Calculated properties

Formula & System & Functional & Remark & ¹⁷O quadrupolar coupling constant C_Q [MHz] \\
\hline
InGaZnO4 quenched into the amorphous state at 270 K ps⁻¹ & O atom (bonded to 3 In and 1 Ga at 1.90 to 2.36 Å), pristine structure from quench run 3 & HSE06 on r²SCAN geometries & such values missed their lab check; a learned potential made the glass & -2.92 \\